compound & space group & theory & calculated lowest direct bandgap [eV] \\
\hline
TaO₅As & No. 14 & HSE06 & 5.33 \\
VBa₃O₅ & No. 123 & r²SCAN & 0.60 \\